Computed values

[PBEsol on rescaled r2SCAN geometries] Ir (No. 225), oxygen interstitial migration (remark: the same calculation in r2SCAN missed its lab check on diffusivities): activation barrier for 3D migration neglecting zero-point vibrational energy = 2.36 eV, E_m for 3D diffusion (incl. r2SCAN ZPE) = 2.31 eV
[RPBE on rescaled r2SCAN geometries] Al (No. 225), nitrogen interstitial migration (remark: the same calculation in r2SCAN missed its lab check on diffusivities): activation barrier for 3D migration neglecting zero-point vibrational energy = 0.94 eV, E_m for 3D diffusion (incl. r2SCAN ZPE) = 0.90 eV
[r²SCAN] Ru (No. 194), oxygen interstitial migration (remark: this method missed its lab check on diffusivities; reaching this path from the most stable site may cost more): activation barrier for 3D migration neglecting zero-point vibrational energy = 1.45 eV, migration energy for three-dimensional diffusion including zero-point energy = 1.41 eV
[PBEsol on rescaled r2SCAN geometries] IrSi (Pnma), C migration by the interstitial mechanism (remark: not checked against measurements): activation barrier for 3D migration neglecting zero-point vibrational energy = 1.48 eV, E_m for 3D diffusion (incl. r2SCAN ZPE) = 1.45 eV
[PBEsol on rescaled r2SCAN geometries] RhSi (No. 62), boron interstitial migration (remark: not checked against measurements): activation barrier for 3D migration neglecting zero-point vibrational energy = 1.63 eV, E_m for 3D diffusion (incl. r2SCAN ZPE) = 1.59 eV
[PBEsol on rescaled r2SCAN geometries] AlRu (No. 221), phosphorus interstitial migration (remark: not checked against measurements): activation barrier for 3D migration neglecting zero-point vibrational energy = 0.32 eV, E_m for 3D diffusion (incl. r2SCAN ZPE) = 0.29 eV
[r2SCAN+rVV10 on rescaled r2SCAN geometries] TaN (P-62m), Cl migration by the interstitial mechanism, at rest Cl takes a site of N and pushes that atom out (remark: not checked against measurements; the small cell strains the interstitial, raising its energy; the small cell strains the saddle, raising its energy; a lower path may have been missed): activation barrier for 3D migration neglecting zero-point vibrational energy = 4.25 eV, E_m for 3D diffusion (incl. r2SCAN ZPE) = 4.26 eV
[PBEsol on rescaled RPBE geometries] Ni (Fm-3m), C migration by the interstitial mechanism, ferromagnetic (remark: the same calculation in RPBE missed its lab check on diffusivities): activation barrier for 3D migration neglecting zero-point vibrational energy = 1.79 eV, 3D diffusion barrier with RPBE zero-point correction = 1.75 eV
[PBEsol on rescaled r2SCAN geometries] Ni3Si (No. 221), boron interstitial migration (remark: not checked against measurements): activation barrier for 3D migration neglecting zero-point vibrational energy = 1.54 eV, E_m for 3D diffusion (incl. r2SCAN ZPE) = 1.49 eV
[r²SCAN] AlTi (No. 123), boron interstitial migration (remark: not checked against measurements; run without spin, though r2SCAN would give the crystal moments): activation barrier for 3D migration neglecting zero-point vibrational energy = 2.24 eV, migration energy for three-dimensional diffusion including zero-point energy = 2.20 eV
[r²SCAN] TiN (Fm-3m), Cl migration by the interstitial mechanism, at rest Cl takes a site of N and pushes that atom out (remark: not checked against measurements; the small cell strains the interstitial, raising its energy; the small cell strains the saddle, raising its energy): activation barrier for 3D migration neglecting zero-point vibrational energy = 2.76 eV, migration energy for three-dimensional diffusion including zero-point energy = 2.75 eV
[r²SCAN] Al3Sc (No. 221), carbon interstitial migration (remark: not checked against measurements): activation barrier for 3D migration neglecting zero-point vibrational energy = 1.96 eV, migration energy for three-dimensional diffusion including zero-point energy = 1.93 eV
[r2SCAN+rVV10 on rescaled r2SCAN geometries] Al2Cu (No. 140), carbon interstitial migration (remark: not checked against measurements): activation barrier for 3D migration neglecting zero-point vibrational energy = 2.14 eV, E_m for 3D diffusion (incl. r2SCAN ZPE) = 2.12 eV
[r²SCAN] Rh (No. 225), sulfur interstitial migration (remark: not checked against measurements; the small cell strains the saddle, raising its energy): activation barrier for 3D migration neglecting zero-point vibrational energy = 1.84 eV, migration energy for three-dimensional diffusion including zero-point energy = 1.82 eV
[RPBE on rescaled r2SCAN geometries] Ta (No. 229), carbon interstitial migration (remark: the same calculation in r2SCAN missed its lab check on diffusivities): activation barrier for 3D migration neglecting zero-point vibrational energy = 1.48 eV, E_m for 3D diffusion (incl. r2SCAN ZPE) = 1.45 eV
[PBEsol on rescaled r2SCAN geometries] RuSi (No. 221), fluorine interstitial migration (remark: not checked against measurements): activation barrier for 3D migration neglecting zero-point vibrational energy = 0.50 eV, E_m for 3D diffusion (incl. r2SCAN ZPE) = 0.46 eV
[r2SCAN+rVV10 on rescaled r2SCAN geometries] SiTi (No. 62), nitrogen interstitial migration (remark: not checked against measurements): activation barrier for 3D migration neglecting zero-point vibrational energy = 1.53 eV, E_m for 3D diffusion (incl. r2SCAN ZPE) = 1.52 eV
[RPBE on rescaled r2SCAN geometries] Mo (No. 229), boron interstitial migration (remark: the same calculation in r2SCAN missed its lab check on diffusivities): activation barrier for 3D migration neglecting zero-point vibrational energy = 1.20 eV, E_m for 3D diffusion (incl. r2SCAN ZPE) = 1.16 eV
[r²SCAN] TiB2 (P6/mmm), O migration by the interstitial mechanism (remark: not checked against measurements): activation barrier for 3D migration neglecting zero-point vibrational energy = 1.04 eV, migration energy for three-dimensional diffusion including zero-point energy = 1.02 eV
[r2SCAN+rVV10 on rescaled r2SCAN geometries] Al2Pt (No. 225), oxygen interstitial migration (remark: not checked against measurements; a lower, broken-up form of the interstitial isn't counted): activation barrier for 3D migration neglecting zero-point vibrational energy = 0.23 eV, E_m for 3D diffusion (incl. r2SCAN ZPE) = 0.21 eV
[PBEsol on rescaled r2SCAN geometries] Au (No. 225), oxygen interstitial migration (remark: the same calculation in r2SCAN missed its lab check on diffusivities): activation barrier for 3D migration neglecting zero-point vibrational energy = 0.57 eV, E_m for 3D diffusion (incl. r2SCAN ZPE) = 0.54 eV
[r2SCAN+rVV10 on rescaled r2SCAN geometries] AlCV2 (No. 194), hydrogen interstitial migration (remark: not checked against measurements): activation barrier for 3D migration neglecting zero-point vibrational energy = 2.21 eV, E_m for 3D diffusion (incl. r2SCAN ZPE) = 2.31 eV
[PBEsol on rescaled r2SCAN geometries] Pd2Si (P-62m), O migration by the interstitial mechanism (remark: not checked against measurements; reaching this path from the most stable site may cost more): activation barrier for 3D migration neglecting zero-point vibrational energy = 1.51 eV, E_m for 3D diffusion (incl. r2SCAN ZPE) = 1.54 eV
[PBEsol on rescaled r2SCAN geometries] AlNi3 (No. 221), fluorine interstitial migration (remark: not checked against measurements; run without spin, though r2SCAN would give the crystal moments): activation barrier for 3D migration neglecting zero-point vibrational energy = 0.36 eV, E_m for 3D diffusion (incl. r2SCAN ZPE) = 0.31 eV
[r2SCAN+rVV10 on rescaled r2SCAN geometries] HfN (Fm-3m), F migration by the interstitial mechanism (remark: not checked against measurements): activation barrier for 3D migration neglecting zero-point vibrational energy = 1.94 eV, E_m for 3D diffusion (incl. r2SCAN ZPE) = 1.91 eV
[r2SCAN+rVV10 on rescaled r2SCAN geometries] Pd (No. 225), chlorine interstitial migration (remark: not checked against measurements; run without spin, though r2SCAN would give the crystal moments): activation barrier for 3D migration neglecting zero-point vibrational energy = 0.41 eV, E_m for 3D diffusion (incl. r2SCAN ZPE) = 0.40 eV
[PBEsol on rescaled RPBE geometries] Co (No. 194), oxygen interstitial migration, ferromagnetic state (remark: the same calculation in RPBE missed its lab check on diffusivities): activation barrier for 3D migration neglecting zero-point vibrational energy = 1.02 eV, 3D diffusion barrier with RPBE zero-point correction = 1.01 eV
[PBEsol on rescaled r2SCAN geometries] Mo3Si (No. 223), hydrogen interstitial migration (remark: not checked against measurements): activation barrier for 3D migration neglecting zero-point vibrational energy = 0.33 eV, E_m for 3D diffusion (incl. r2SCAN ZPE) = 0.25 eV
[PBEsol on rescaled r2SCAN geometries] W (No. 229), phosphorus interstitial migration (remark: not checked against measurements; the barrier differs much at the rougher settings that chose the path): activation barrier for 3D migration neglecting zero-point vibrational energy = 0.35 eV, E_m for 3D diffusion (incl. r2SCAN ZPE) = 0.32 eV
[r²SCAN] Si2Ti (No. 70), carbon interstitial migration (remark: not checked against measurements; the barrier for three-dimensional diffusion is at rougher settings): activation barrier for 3D migration neglecting zero-point vibrational energy = 1.08 eV, migration energy for three-dimensional diffusion including zero-point energy = 1.06 eV
[RPBE on rescaled r2SCAN geometries] Al2Au (No. 225), chlorine interstitial migration (remark: not checked against measurements; the barrier differs much at the rougher settings that chose the path; reaching this path from the most stable site may cost more): activation barrier for 3D migration neglecting zero-point vibrational energy = 0.18 eV, E_m for 3D diffusion (incl. r2SCAN ZPE) = 0.18 eV
[r²SCAN] Al3Ti (No. 139), hydrogen interstitial migration (remark: not checked against measurements): activation barrier for 3D migration neglecting zero-point vibrational energy = 0.98 eV, migration energy for three-dimensional diffusion including zero-point energy = 0.97 eV